Calculated properties

Formula  System  Functional  Remark  Result
H abstraction from adsorbed 1,3-CHD by the Ru(0001) surface to form cyclo[CH2CHCHCHCHCH]* and H*  chd: 1,3-cyclohexadiene  r2SCAN+rVV10//rev-vdW-DF2  the same calculation in rev-vdW-DF2 missed its lab check  barrier height from the adsorbed reactant to the transition state 0.02 eV; ETS relative to the gas-phase reactant -2.87 eV
amorphous HfO2 surface with an OH density of 6.7 nm⁻²  reaction O-H* + Hf(NEtMe)4 → O-Hf(NEtMe)3* + HNEtMe (Hf(NEtMe)4 = tetrakis(ethylmethylamido)hafnium) at a full inhibitor layer of acetylacetone (enol) (bound by Hacac + OH* → C5H7O2* + H2O; 3.3 per nm²), less one molecule per cell,, 1.19 nm² surface unit cell, gas-phase pressure of 10 Pa  transition-state theory on optB88-vdW//r2SCAN+rVV10  not checked against measurements; crowded by its periodic images; one patch of a glass that a learned potential made; with estimated vibrations  kB T² d ln k/dT for the reaction from the adsorbed state at 250 °C 1.79 eV; log10 of the rate constant from the adsorbed state in s⁻¹ at 250 °C -9.3
interstitial H in a stack of amorphous ZrO2 between TiN(001) electrodes with 5.2 more O per nm²  2.0 Å from the electrode's outer plane at interface 1, 8.6×10¹³ per cm²  r²SCAN  one site in one model  Bader electrons gained by the electrode from the defect 0.35; H–O bond length, the shortest bond of the H atom 0.980 angstrom; Bader charge of the H atom 0.59 e
rock-salt MgO  Ca atom occupying a Mg lattice site, neutral point defects, number density 1·10²⁰ cm⁻³  PBEsol (partly with r2SCAN force constants) + T-matrix and Boltzmann transport  the same calculation in r2SCAN missed its lab check  mean rate of pure mass-difference scattering of phonons by defects at 2 THz 0.046 ns⁻¹; mean rate of pure mass-difference scattering of phonons by defects at 3 THz 0.28 ns⁻¹; mean rate of pure mass-difference scattering of phonons by defects at 4 THz 1.2 ns⁻¹; mean rate of pure mass-difference scattering of phonons by defects at 6 THz 17 ns⁻¹; mean rate of pure mass-difference scattering of phonons by defects at 8 THz 42 ns⁻¹; mean rate of pure mass-difference scattering of phonons by defects at 12 THz 12 ns⁻¹
α-quartz SiO2(0001) with 9.7 geminal silanols per nm²  ordered monolayer of the silanetriol C10H7F17O3Si (O-H* + R-Si(OH)3 → O-Si(OH)2R* + H2O, R = 1H,1H,2H,2H-perfluorodecyl)  optB88-vdW on rev-vdW-DF2 geometries  this kind of calculation missed its lab check; the silanes aren't cross-linked  optimal packing density in terms of energy per molecule, comparing 2.44 and 3.25 2.44 molecules/nm²
H_i at the fcc Cu asymmetric Σ75 (3 -4 0)/(2 -11 10) GB (52.2° misorientation)  ML-potential energy ranking 3 of 151 (1 = lowest energy), solute loading 1.04 atoms per nm²  r²SCAN  may depend on the cell's size  minimum H-Cu distance 1.71 angstrom; Bader charge of the H solute -0.28 e; Voronoi volume of the H solute 7.7 Å3
AlF3(ads) → AlF2(ads) + F(ads) on IrAl(110) with mixed Al/Ir termination  -  RPBE//rev-vdW-DF2  -  barrier height from the adsorbed reactant to the transition state 0.73 eV; ETS relative to the gas-phase reactant -0.81 eV
polar orthorhombic (space group No. 29) HfO2 co-substituted with Al (6.25% of cation sites) and Ce (3.12% of cation sites) plus compensating O-site vacancies (1.56% of O sites)  no applied stress, one SQS realization with cell contents Hf29Al2CeO63  r2SCAN+rVV10  -  crystal density 10.036 g/cm³; effective phonon frequency of the polar modes 297 1/cm
(3-aminopropyl)triethoxysilane adsorbed on bare TiN(100)  adsorbed as the whole molecule, 0.56 per square nanometre  rev-vdW-DF2  the same calculation in r2SCAN+rVV10 missed its lab check  adsorption energy, defined as E(adsorbate/surface) − E(surface) − E(free adsorbate) -2.09 eV
bare Ir(111)  N atom (bonded to 2 C and Zr, and to Ir of the surface; one of 2 alike) of intact adsorbed Zr(NMe2)4, coverage 0.98 per nm²  r2SCAN ΔSCF on r2SCAN+rVV10 geometries  its lab check passed, but had no case like this  EB(N 1s) (EF = 0, calibrated to one experimental line) 397.92 eV
clean W(110) surface  reaction butanal → C4H7O* + H* (by C-H scission), 1.13 nm² surface unit cell, gas-phase pressure of 10 Pa  transition-state theory on r2SCAN+rVV10  this method missed its lab check on sticking probabilities; assumes that the H is carried off  log10 of the site-normalized net reaction rate in s⁻¹ at 150 °C, with competing channels neglected 4.5; log10 of the site-normalized net reaction rate in s⁻¹ at 250 °C, with competing channels neglected 4.4; log10 of the site-normalized net reaction rate in s⁻¹ at 350 °C, with competing channels neglected 4.4; log10 of the site-normalized net reaction rate in s⁻¹ at 450 °C, with competing channels neglected 4.4
ZrO2:Ca (6.25 cat%) in the monoclinic P21/c phase with compensating V_O on 3.12% of sites  εxx = εyy = +2% referred to the polar phase's (111) plane, this phase's own lowest-energy orientation, one SQS realization, Zr30Ca2O62  r²SCAN  not checked against measurements  theoretical band gap (counting any defect levels) 3.90 eV
one Ga atom on free-standing graphene with a four-atom hole (one C and its three neighbours) whose 6 rim atoms each carry one H  -  r2SCAN+rVV10  this method missed its lab check  E_sheet + E_free atom − E_sheet+atom at the most stable site 1.81 eV; saddle-point energy for permeation relative to the free atom -0.26 eV; energy at the most stable site relative to bulk Ga 1.22 eV; transition-state energy for passing through the sheet, relative to bulk Ga 2.77 eV; energy change from an adatom on the pristine sheet to the most stable site -0.83 eV; energy at the top of the pass-through path measured from the adatom state on the pristine monolayer 0.73 eV
4H-SiC  Hf atom occupying a Si lattice site, substitutional site 2a, coordination number 4 with C ligands, mean bond length at the site 1.88 Å  DD-RSH-CAM  -  nearest-neighbour distance dNN of Hf (neighbour: C), charge 0 2.10 angstrom; magnitude of the Hf displacement from its lattice site for defect charge 0 0.06 angstrom
Sn_Si in NiSi2(111) (Si termination, depth 1.4 Å)  -  BEEF-vdW on rescaled rev-vdW-DF2 geometries  the same calculation in rev-vdW-DF2 missed its lab check on pure metals; metastable, as the impurity lies lower away from the site  substitutional defect formation energy with chemical potentials from solid α-Sn and solid Si 1.44 eV; energy of segregation from the corresponding site 4.6 Å deep to this site (negative if favorable) 0.18 eV
interstitial oxygen near the interface between amorphous SiO2 and the underlying amorphous InGaZnO4  1.1 Å from interface 2 in a-InGaZnO4, bonded to 3 In for q = +2 and to 1 Ga + 2 Zn for q = -2, EF at the VBM of a-InGaZnO4, relative to O2 molecules  r²SCAN  one site in one model; not converged with the cell's size; not checked against measurements  formation energy (q = -2) 2.62 eV